Computed values

rev-vdW-DF2 run on CoSi(100) slab with one Mo atom substituted at the Co site 4.3 Å below its Co/Si-terminated surface finished: height of Mo above the clean surface's top atoms = -4.26 Å, displacement of Mo from the lattice site = 0.10 Å, distance from Mo to the nearest Si = 2.37 Å, distance from Mo to the nearest Co = 2.73 Å, Bader charge of Mo = -0.02 e, largest displacement of a host atom = 0.16 Å
r²SCAN + T-matrix and Boltzmann transport run on ZnInGaO₄ (R3m, No. 160), Pt dopant on a Zn site (Pt_Zn), ordered cell, 1 × 10²⁰ defects per cm³, each with charge +2 and 2 unpaired electrons, no phonon scattering by free carriers (remark: this method missed its lab check on dopants that give free carriers; the defect's scattering is probably a little low; leaves out scattering by the defect's spin or reorientation; the real, disordered material conducts heat much less well) finished: mean phonon-defect scattering rate from the force-constant change alone (0.5 THz) = 0.38 ns⁻¹, mean phonon-defect scattering rate from the force-constant change alone (1 THz) = 12 ns⁻¹, mean phonon-defect scattering rate from the force-constant change alone (1.5 THz) = 320 ns⁻¹, mean phonon-defect scattering rate from the force-constant change alone (2 THz) = 72 ns⁻¹, mean phonon-defect scattering rate from the force-constant change alone (3 THz) = 61 ns⁻¹, mean phonon-defect scattering rate from the force-constant change alone (4 THz) = 61 ns⁻¹
DLPNO-CCSD(T)/CBS//B3LYP-D4 plus ωB97M-V/SMD solvation run on the aqueous reaction H3PO4 + Y(OH)2(OYCl2(H2O))(H2O) → YCl2(OP(O)(OH)2)(H2O) + Y(OH)3(H2O), undissociated molecules at 1 mol/L in pure water, no explicit solvent (remark: checked against only a few measurements) finished: Gibbs energy of reaction at 25 °C = -8.4 kJ/mol
r²SCAN with spin–orbit coupling run on Li₂IrIn (F4̄3m, No. 216), r²SCAN geometry finished: mean Fermi velocity = 8.09 ×10⁵ m/s
ωB97M-V/C-PCM//B3LYP-D4 run on process H₂O₂ + GeH(GeH₃)₃ → H₂O + Ge(OH)(GeH₃)₃ in the aqueous phase, 1 M undissociated species in pure water, implicit solvent only (remark: checked against only a few measurements) finished: Gibbs energy of reaction at 25 °C = -339.7 kJ/mol
detailed balance with unit sticking on RPBE//rev-vdW-DF2 run on CH₂CCH₂ adsorbate on the silicon-terminated (112) face of tetragonal-phase WSi₂ (remark: the same calculation in rev-vdW-DF2 missed its lab check on binding energies) finished: log10 of the desorption rate constant in s⁻¹ (200 °C) = 5.1, log10 of the desorption rate constant in s⁻¹ (300 °C) = 7.3, log10 of the desorption rate constant in s⁻¹ (400 °C) = 8.8
DD-RSH-CAM run on tetragonal BaTiO₃, Si dopant on a Ti site (Si_Ti) (remark: the perfect host is probably unstable at 0 K; the carriers may be the host's own; a charge may not be stable) finished: transition level above valence band (+2/0) = 1.29 eV, transition level below conduction band (+2/0) = 3.06 eV
RPBE//rev-vdW-DF2 run on surface reaction AlHF_ads → AlF_ads + H_ads on IrAl(110), Al/Ir termination (remark: a bond is so stretched that an adsorbate may be little more than its pieces) finished: activation barrier from the adsorbed reactant = 0.13 eV
ωB97X-D3(BJ) run on product complex of the gas-phase silylation Ni(CH2CHCH2)Cp + SiH4 → Ni(SiH3)Cp + CH3CHCH2, singlet spin state finished: entropy at 298 K and 1 bar relative to the separated reactants = -139.7 J/(mol K), C-Si distance (additional bond between the two reactants) = 2.92 Å, C-Si Mayer bond order (additional bond between the two reactants) = 0.13, total Hirshfeld charge on the first reactant's atoms = 0.04 e
scalar-relativistic PBE0 run on isolated neutral Sc–Se diatomic system, head-on impact, CM-frame energies, lowest electronic state obtained (remark: not checked against measurements) finished: distance of closest approach (at 1 eV) = 1.738 Å, distance of closest approach (at 3 eV) = 1.676 Å, distance of closest approach (at 10 eV) = 1.533 Å, distance of closest approach (at 30 eV) = 1.316 Å, distance of closest approach (at 100 eV) = 1.034 Å, distance of closest approach (at 300 eV) = 0.781 Å
optB88-vdW//r²SCAN+rVV10 run on bare TiN(100), inhibitor layer of butanethiol (bound by BuSH → C4H9S* + ½ H2), 1.78 nm² cell (remark: r2SCAN+rVV10 missed its lab check on layers' densities and losses; its electronic state is in doubt) finished: saturation coverage (until sites run out or further molecules gain over 0.7 eV less than the first) = 5.6 molecules per nm²
HSE06 on r²SCAN geometries run on a-In–Ga–Zn–O with cation ratio In:Ga:Zn = 1:1:4, Zn atom (neighbours O at 1.90, 2.00, 2.01, 2.10 and 2.49 Å; nearest metal Zn at 2.77 Å; 4.0 Å from the defect) at an O vacancy (charge +1; the missing O was bonded to 2 Ga and 1 Zn; nearest metals Ga at 1.6 Å, Zn at 1.8 Å, Ga at 2.0 Å, Ga at 3.3 Å and Ga at 3.4 Å) (remark: not checked against measurements; a learned potential made the glass; it may ionize in a larger cell; the isotropic part lacks core polarization; this form is never the stable one in HSE06) finished: isotropic ⁶⁷Zn hyperfine coupling = 23.3 MHz, principal ⁶⁷Zn hyperfine value (smallest in size) = 22.6 MHz, principal ⁶⁷Zn hyperfine value (middle in size) = 22.7 MHz, principal ⁶⁷Zn hyperfine value (largest in size) = 24.7 MHz
r²SCAN+rVV10 run on polar Pca2₁ HfO₂ containing Ca on 6.25% of cation sites together with compensating O-site vacancies on 3.12% of O sites, (111) film, -2% epitaxial strain, one Hf₃₀Ca₂O₆₂ SQS supercell finished: mean Born effective charge of Ca = 2.56 e, mean Born effective charge of Hf = 5.14 e, mean Born effective charge of O = -2.57 e
ωB97M-V/SMD//B3LYP-D4 run on H₂F₃⁻ attack on a Si(OSiH₃)₂F-OSiH₃ cluster representing SiO₂ with Si–O bond rupture in aqueous medium, 3 additional explicit water molecules, 1 M etchant, associative mechanism (remark: this method missed its lab check) finished: gas-phase electronic part of the Gibbs energy barrier at 25 °C = -52.3 kJ/mol, continuum solvation part of the Gibbs energy barrier at 25 °C = 27.8 kJ/mol, zero-point part of the Gibbs energy barrier at 25 °C = 10.0 kJ/mol, thermal enthalpy part of the Gibbs energy barrier at 25 °C = -0.9 kJ/mol, entropic (-TΔS) part of the Gibbs energy barrier at 25 °C = 60.6 kJ/mol
r²SCAN with HSE06 band edges run on ferroelectric orthorhombic ZrO₂, P dopant on an O site (P_O), lattice site of multiplicity 4 and Wyckoff letter a, bonded to 3 Zr and 1 O, bond lengths averaging 2.23 Å (remark: an unsure finite-size correction; the host's gap may be too narrow; this method missed its lab check) finished: transition level above valence band (+5/+3) = 2.51 eV, transition level below conduction band (+5/+3) = 2.99 eV
rev-vdW-DF2 run on HCN(a) → CN(a) + H(a) on the Si-terminated (110) face of Mo₃Si (remark: not checked against measurements) finished: reaction energy (each species adsorbed separately) = 0.75 eV
a collision-limit estimate on r²SCAN-D4//PBE0-D3(BJ) run on the gas-phase reaction ReBr(CO)5 → Re(CO)5 + Br (remark: not checked against measurements) finished: log10 of an upper bound on the high-pressure rate constant in s⁻¹ (200 °C) = -15.6, log10 of an upper bound on the high-pressure rate constant in s⁻¹ (300 °C) = -9.9, log10 of an upper bound on the high-pressure rate constant in s⁻¹ (400 °C) = -5.9
r²SCAN+rVV10 run on In-substituted Al₀.₈₃Sc₀.₁₇N in the rocksalt structure (In cation-site fraction 12.5%), σ = 0, single SQS configuration, Al₃₄Sc₈In₆N₄₈ finished: volume per cation site = 18.74 Å³
HSE06 run on 2H-MoS₂, Ti dopant on a Mo site (Ti_Mo) (remark: this method missed its lab check) finished: highest stable charge = 0.00 e, lowest stable charge = -2 e
scalar-relativistic ωB97M-V run on isolated neutral Mg–Kr diatomic system, state: lowest found, energy reference: free atoms (remark: not checked against measurements) finished: interaction energy (0.2 Å apart) = 8261.1 eV, interaction energy (0.25 Å apart) = 5181.5 eV, interaction energy (0.3 Å apart) = 3389.4 eV, interaction energy (0.35 Å apart) = 2306.8 eV, interaction energy (0.4 Å apart) = 1634.3 eV, interaction energy (0.45 Å apart) = 1201.2 eV
r2SCAN run on Ti_Zn + H near the interface of amorphous HfO₂ on amorphous InGaZn₄O₇, at a depth of 2.0 Å in amorphous InGaZn₄O₇ from interface 1 (remark: one site in one model; binding against interstitial H probably comes from the glass's unlike sites, not an attraction; an unsure charge correction; not checked against measurements) finished: binding energy (positive if bound) relative to interstitial H 5.8 Å into the amorphous InGaZn4O7 (Fermi level at mid-gap of amorphous InGaZn4O7) = 0.53 eV
r²SCAN on r²SCAN+rVV10 geometries run on amorphous-phase Si₃N₄, reaction Si-N + HF → Si-F + H-N of one molecule with one Si-N bond, for one 1.78 Å Si–N bond chosen for its low-energy transition state, attacked Si coordinated by 4 N, leaving N by 3 Si, Si–N–Si angles 116° and 125° to that bond (remark: the same calculation in r2SCAN+rVV10 missed its lab check on reaction energies; a learned potential made the glass; the attacked bond doesn't fully break) finished: reaction energy (from the free gas and the empty glass, negative if favourable) = -0.24 eV
rev-vdW-DF2 run on splitting of an adsorbed C₂H₄ molecule into 2 CH₂ adspecies on Rh(211) (remark: this method missed its lab check) finished: activation barrier from the adsorbed reactant = 1.12 eV, energy of the transition state relative to the gas-phase reactant = -0.51 eV
PBEsol on r²SCAN+rVV10 geometries run on a free-standing (001) film of 8 cation layers cut from monoclinic (P21/c) HfO2, with 2 × (O replaced by 2 F) on each face per 26 Å² cell (remark: not checked against measurements) finished: surface energy (mean of both faces, relative to the crystal and free HF and H2O at 0 K) = -0.90 J/m², energy relative to the bulk monoclinic (P21/c) phase and free HF and H2O at 0 K = -184.3 meV per cation, energy change from the bare film (per O replaced by 2 F, taking up HF and giving off H2O, negative if favorable) = -2.137 eV, magnitude of the difference between its faces' vacuum levels = 0.00 eV